First-principles data

With PET-OMAD-S (machine-learned potential), we obtain for CdIn₂ in C2/m (remark: doubtful: it relaxed to a cell whose proportions differ from the given one's by over 8%; without LO-TO splitting) a highest zone-center phonon of 104 cm-1.

Calculations on a substitutional H impurity at the O site (H_{O}) (site 3 of 4) in LiTi₂O₄ in Imm2 (sublattice concentration 1/20) with r²SCAN yield a substitution energy of 5.34 eV.